SiClF₃/PtSi(011), Si-terminated, axes b < a < c was studied in rev-vdW-DF2, where its F–Si bond length in the adsorbate equals 1.58 Å and its Si–Cl bond length in the adsorbate equals 2.01 Å.